Task: estimate the r2SCAN+U result for triclinic TlMnB2O6 (P-1).
Answer: shortest B–O bond length 1.37 angstrom, shortest Mn–O bond length 1.94 angstrom and shortest Tl–O bond length 2.16 angstrom

Q: What does r²SCAN give for monoclinic AcLiTeO5 (C2/c)?
A: The shortest Li–O bond length is 1.89 angstrom, the shortest Te–O bond length is 1.91 angstrom and the shortest Ac–O bond length is 2.56 angstrom.

Q: What does r²SCAN give for hexagonal intermetallic Ti2NiPtAl2 (P-6m2)?
A: The shortest Ni–Al bond length is 2.49 angstrom, the shortest Pt–Al bond length is 2.49 angstrom and the minimum Ti–Ti interatomic distance is 2.60 angstrom.

Task: estimate the r2SCAN+rVV10 result for monoclinic Na3ScPu2Te6 (sodium scandium plutonium telluride) (C2/m).
Answer: shortest Sc–Te bond length 2.97 angstrom, shortest Pu–Te bond length 3.13 angstrom and shortest Na–Te bond length 3.17 angstrom

Q: What does r²SCAN give for rhombohedral Ca3Ni6PdB2 (calcium nickel palladium boride) (R-3m)?
A: The shortest Ni–B bond length is 1.99 angstrom, the shortest Ni–Pd bond length is 2.69 angstrom, the shortest Ca–Ni bond length is 2.89 angstrom and the shortest Ca–Pd bond length is 3.00 angstrom.

Q: What does r²SCAN give for hexagonal Ti6Bi2As (titanium bismuth arsenide) (P-62m)?
A: The shortest Ti–As bond length is 2.53 angstrom and the shortest Ti–Bi bond length is 2.83 angstrom.

Task: estimate the r²SCAN result for tetragonal Ni9AlAs2 (nickel aluminum arsenide) (P4/mmm).
Answer: shortest Ni–As bond length 2.46 angstrom, minimum Ni–Ni interatomic distance 2.48 angstrom and shortest Ni–Al bond length 2.50 angstrom

Task: estimate the r²SCAN result for monoclinic intermetallic Mg5Pd2Ga5 (C2/m).
Answer: minimum Ga–Ga interatomic distance 2.52 angstrom, shortest Pd–Ga bond length 2.53 angstrom and shortest Mg–Pd bond length 2.72 angstrom

Q: What does r²SCAN give for orthorhombic intermetallic Au5GaAl (Imma)?
A: The shortest Au–Al bond length is 2.61 angstrom and the shortest Au–Ga bond length is 2.65 angstrom.

Task: estimate the r2SCAN+rVV10 result for monoclinic C6H4Cl3CsN2O3 (P21/m).
Answer: shortest O–H bond length 0.98 angstrom, shortest N–H bond length 1.01 angstrom, shortest C–O bond length 1.26 angstrom, shortest C–N bond length 1.32 angstrom, minimum C–C interatomic distance 1.38 angstrom and shortest C–Cl bond length 1.72 angstrom

Q: What does r²SCAN give for monoclinic intermetallic MoAl3 (C2/m)?
A: The shortest Mo–Al bond length is 2.56 angstrom and the minimum Al–Al interatomic distance is 2.64 angstrom.

Task: estimate the r2SCAN+rVV10 result for cubic Rb2AgCmBr6 (Fm-3m).
Answer: shortest Ag–Br bond length 2.79 angstrom, Cm–Br nearest-neighbor distance 2.82 angstrom and shortest Rb–Br bond length 3.96 angstrom

Q: What does r²SCAN give for rhombohedral Bi3CmRu4O14 (R-3m)?
A: The shortest Ru–O bond length is 1.99 angstrom, the Cm–O nearest-neighbor distance is 2.23 angstrom and the shortest Bi–O bond length is 2.24 angstrom.

Task: estimate the r2SCAN+U+rVV10 result for MnPdCl6 (P-31m).
Answer: shortest Pd–Cl bond length 2.34 angstrom and shortest Mn–Cl bond length 2.52 angstrom

Task: estimate the r²SCAN result for Hf4NiAuP2 (Pm).
Answer: shortest Ni–P bond length 2.30 angstrom, shortest Au–P bond length 2.55 angstrom, shortest Hf–P bond length 2.58 angstrom and shortest Hf–Ni bond length 2.65 angstrom

Q: What does r2SCAN+rVV10 give for Sr4AlBi4 (P42/nmc)?
A: The shortest Al–Bi bond length is 2.76 angstrom and the shortest Sr–Al bond length is 3.31 angstrom.

Task: estimate the r²SCAN result for Ni2Pt9Zn (P4/mmm).
Answer: shortest Ni–Pt bond length 2.71 angstrom, minimum Pt–Pt interatomic distance 2.72 angstrom and shortest Pt–Zn bond length 2.73 angstrom

Task: estimate the r²SCAN result for orthorhombic intermetallic ThGa (Pnma).
Answer: minimum Ga–Ga interatomic distance 2.63 angstrom and shortest Th–Ga bond length 3.13 angstrom

Q: What does r²SCAN give for NiPt3 (P63/mmc)?
A: The minimum Pt–Pt interatomic distance is 2.69 angstrom and the shortest Ni–Pt bond length is 2.71 angstrom.

Q: What does r²SCAN give for orthorhombic RhPdGe (rhodium palladium germanide) (Pnma)?
A: The shortest Rh–Ge bond length is 2.41 angstrom and the shortest Pd–Ge bond length is 2.56 angstrom.

Task: estimate the r²SCAN result for orthorhombic intermetallic GdRhIn2 (Cmcm).
Answer: shortest Rh–In bond length 2.76 angstrom and shortest Gd–Rh bond length 2.85 angstrom

Q: What does r2SCAN+rVV10 give for monoclinic C4H10N8NiS2 (C2/c)?
A: The shortest N–H bond length is 1.01 angstrom, the shortest C–N bond length is 1.30 angstrom, the shortest C–S bond length is 1.72 angstrom and the shortest Ni–N bond length is 1.84 angstrom.

Q: What does r2SCAN+U give for monoclinic BaDyFe4O7 (barium dysprosium iron oxide) (P21)?
A: The shortest Fe–O bond length is 1.88 angstrom, the shortest Dy–O bond length is 2.24 angstrom and the shortest Ba–O bond length is 2.71 angstrom.

Q: What does r²SCAN give for monoclinic Rb3MnSc2S6 (rubidium manganese scandium sulfide) (C2/m)?
A: The shortest Mn–S bond length is 2.44 angstrom, the shortest Sc–S bond length is 2.56 angstrom and the shortest Rb–S bond length is 3.21 angstrom.

Q: What does r²SCAN give for hexagonal LuCuSi (lutetium copper silicide) (P63/mmc)?
A: The shortest Cu–Si bond length is 2.35 angstrom and the shortest Lu–Cu bond length is 2.97 angstrom.

Task: estimate the r²SCAN result for cubic intermetallic CoPtZnGa (F-43m).
Answer: shortest Co–Ga bond length 2.59 angstrom, shortest Co–Zn bond length 2.59 angstrom and shortest Pt–Zn bond length 2.59 angstrom

Q: What does r²SCAN give for Zr5AsP4 (Immm)?
A: The shortest Zr–P bond length is 2.61 angstrom and the shortest Zr–As bond length is 2.66 angstrom.

Task: estimate the r2SCAN+rVV10 result for monoclinic KTl2AcBr6 (potassium thallium actinium bromide) (P21/c).
Answer: shortest Ac–Br bond length 3.03 angstrom, shortest K–Br bond length 3.19 angstrom and shortest Tl–Br bond length 3.22 angstrom

Q: What does r²SCAN give for tetragonal intermetallic Hf4Ru3Rh (I4/mmm)?
A: The shortest Hf–Ru bond length is 2.80 angstrom and the shortest Hf–Rh bond length is 2.81 angstrom.

Task: estimate the r²SCAN result for Y2BiTeO8 (Cmmm).
Answer: shortest Te–O bond length 1.92 angstrom, shortest Bi–O bond length 2.13 angstrom and shortest Y–O bond length 2.21 angstrom

Q: What does r²SCAN give for Ra2YbBiO6 (Fm-3m)?
A: The shortest Bi–O bond length is 2.11 angstrom, the shortest Yb–O bond length is 2.20 angstrom and the shortest Ra–O bond length is 3.05 angstrom.

Task: estimate the r²SCAN result for tetragonal Cu2SeS (I-42d).
Answer: shortest Cu–S bond length 2.23 angstrom and shortest Cu–Se bond length 2.37 angstrom